Q: What does rev-vdW-DF2 give for solid Ca(C13H25N2)2 (C13H25N2 has SMILES CC(=CC(C)=NC(C)(C)C)[N-]C(C)(C)C) (hypothetical molecular crystal built by substitution into the Sr analogue's structure, P21/c, 4 f.u. per primitive cell)?
A: The average length of the Ca–N bonds is 2.349 angstrom, the average length of the Ca–C bonds is 2.843 angstrom, the shortest intermolecular H···H distance is 2.02 angstrom, the smallest intermolecular C–H separation is 2.73 angstrom and the shortest intermolecular C···C distance is 3.63 angstrom.